- AlIn2Sb3 in P3m1, neutral V_Al, 24-atom cell: DFT (r2SCAN) average outward displacement of the defect's nearest neighbors -0.235 Å, maximum atomic displacement in the host lattice 0.580 Å
- WMoAl10 in P312, neutral Al vacancy (site 5 of 5), 36-atom cell: DFT (r2SCAN) average outward displacement of the defect's nearest neighbors -0.024 Å, maximum atomic displacement in the host lattice 0.136 Å
- potassium phosphide in P63/mmc, neutral V_K (11-fold site), 24-atom cell: DFT-LDA average outward displacement of the defect's nearest neighbors -0.128 Å, maximum atomic displacement in the host lattice 0.431 Å
- Al5InN6 in R3, neutral V_Al (site 1 of 3), 24-atom cell: DFT (r2SCAN) average outward displacement of the defect's nearest neighbors 0.291 Å, maximum atomic displacement in the host lattice 0.365 Å
- ScInAlN3 in P3m1, neutral Sc-on-Al antisite, under -1.5% of biaxial strain in the (0001) plane, 24-atom cell: DFT (PBEsol) average outward displacement of the defect's nearest neighbors 0.069 Å, maximum atomic displacement in the host lattice 0.087 Å
- copper chromium disulfide in R3m, neutral V_S (4-fold site), 28-atom cell: DFT (PBEsol) average outward displacement of the defect's nearest neighbors -0.038 Å, maximum atomic displacement in the host lattice 0.141 Å
- ZnAl2S4 in Fd-3m, neutral Zn vacancy, 28-atom cell: DFT (PBE) average outward displacement of the defect's nearest neighbors 0.029 Å, maximum atomic displacement in the host lattice 0.033 Å
- spinel cadmium indate in Fd-3m, neutral In_Cd, 28-atom cell: DFT (PBE) average outward displacement of the defect's nearest neighbors -0.083 Å, maximum atomic displacement in the host lattice 0.085 Å
- AsGa2In2P3 in Pmm2, neutral As_P (site 2 of 2), 32-atom cell: DFT (PBEsol) average outward displacement of the defect's nearest neighbors 0.065 Å, maximum atomic displacement in the host lattice 0.068 Å
- ordered MoSe0.5Te1.5 in P-6m2, neutral V_Mo (site 1 of 3), 36-atom cell: rev-vdW-DF2 average outward displacement of the defect's nearest neighbors -0.091 Å, maximum atomic displacement in the host lattice 0.107 Å
- tantalum diselenide in P63/mmc, neutral V_Ta, 24-atom cell: PBE+D3(BJ) average outward displacement of the defect's nearest neighbors 0.030 Å, maximum atomic displacement in the host lattice 0.095 Å
- CdGe2Li2Si in R3m, neutral V_Si, 24-atom cell: DFT (PBE) average outward displacement of the defect's nearest neighbors -0.514 Å
- ordered Ge0.625Si0.375 in P3m1, neutral Ge_Si (site 1 of 3), 32-atom cell: DFT (PBE) average outward displacement of the defect's nearest neighbors 0.038 Å, maximum atomic displacement in the host lattice 0.047 Å
- ordered Sn0.5Ge0.5Se in Pmc21, neutral V_Ge, 32-atom cell: rVV10 average outward displacement of the defect's nearest neighbors 0.009 Å, maximum atomic displacement in the host lattice 0.359 Å
- GaInO3 in R32, neutral Ga_In, 40-atom cell: DFT (PBEsol) average outward displacement of the defect's nearest neighbors -0.117 Å, maximum atomic displacement in the host lattice 0.172 Å
- W3MoS4Te4 in Pm, neutral S vacancy (site 1 of 4), 24-atom cell: r2SCAN+D3(BJ) average outward displacement of the defect's nearest neighbors 0.101 Å, maximum atomic displacement in the host lattice 0.171 Å